First-principles data

an O vacancy with added 2 H near the interface of amorphous HfO2 on amorphous SiO2, 2.7 Å into the amorphous HfO2 from interface 1 by r2SCAN (remark: one site in one model; includes a wider rearrangement of the stack; a lower structure may be missing; the passivant doesn't stay bonded at the defect; not checked against measurements) → E_bind (>0 if bound) with respect to 2 separate H_i at 3.8 Å inside a-HfO2, EF at the a-HfO2 valence-band maximum -1.60 eV
polar Pca2₁ phase of Hf0.5Zr0.5O2 with 6.25 cat.% Sn, single-domain (111) epitaxial film at -2% in-plane biaxial strain, single Hf15Zr15Sn2O64 SQS, 1 ∥ long axis, 3 ∥ polarization defined relative to the fluorite phase by PBEsol (remark: not checked against measurements) → piezoelectric stress constant e33 -1.94 C/m², piezoelectric stress constant e31 -1.39 C/m², piezoelectric stress constant e32 -1.69 C/m², piezoelectric stress constant e15 -0.18 C/m², piezoelectric stress constant e24 0.70 C/m²
reaction Mo(C6H6)2* → Mo(C6H6)* + C6H6* on Mo/Si-terminated tetragonal MoSi2(110) by rev-vdW-DF2 (remark: DFT didn't follow the whole path) → Mo-C bond length in the transition state (breaking bond) 2.33 angstrom, magnitude of the imaginary frequency at the transition state in the rigid-slab approximation 307 cm^-1, net charge on the adsorbate at the saddle point (Bader partitioning) 0.13 e, ZPE correction to Ea,fwd -0.12 eV
trivalent silicon defect (neighbors: 2 Ge + 1 Si) near the interface of Si-lattice-matched strained Si0.75Ge0.25(001) with a HfO2-on-SiO2 dielectric, 0.6 Å into the Si0.75Ge0.25 from interface 4, the lower (001) face of Si0.75Ge0.25 against SiO2, total charge -1, reaction: Si-H → bare Si + H in a nearby bond by r2SCAN (remark: one path at one site in one model; the bonds that change differ from those named; the same calculation in HSE06 missed its lab check) → activation energy of the reverse reaction 0.45 eV
Mg-W co-doped h-BN-like GaN (6.25% Mg, 2.08% W of cation sites), constrained to be planar, unstressed, disorder represented by a single Ga44Mg3WN48 quasirandom cell by r²SCAN+rVV10 → volume/cation 22.30 Å3, c/a 1.406
the reaction CH4* → CH3* + H* on Si-terminated PtSi(011) (axes b < a < c) precovered with 3.8 CH3 per nm², 1.58 nm² cell by rev-vdW-DF2 (remark: not checked against measurements) → reaction energy E_rxn, non-interacting separate adsorbates -0.93 eV
an O vacancy near the interface of HfO2 on GaN(0001), 2.5 Å into the amorphous HfO2 from interface 1, the Ga face, (0001), of GaN against HfO2, total charge +1, reaction: H in the O vacancy → the vacancy + H on a nearby anion by HSE06 (remark: one path at one site in one model; not checked against measurements) → forward barrier height 2.39 eV, activation energy of the reverse reaction 0.07 eV, reaction energy 2.32 eV
a-InGaZnO4 (6.9 OH/nm²), band of the rock of CH2 bonded to C and N (mixed with the rock of CH3 bonded to C; the lower in wavenumber of 2 such; 2 modes per cell) at the reacting site before the step O-SiH2(NEt2)* + H2O → O-SiH2(OH)* + HNEt2 (earlier: SiH2(NEt2)2 binds at O-H and loses NEt2 as HNEt2), computational cell 1.2 nm² in area by rev-vdW-DF2 (remark: such values missed their lab check in r2SCAN+rVV10; one small patch, and a learned potential made the glass) → harmonic freq. (intensity-weighted avg.) 776 cm^-1